{"formula": "gallium diiodide", "sg": "C2", "case": "(100) surface plane, film 16.5 angstroms in thickness", "xc": "rMS-RPBEl", "calculated direct gap Eg,dir [eV]": 2.768}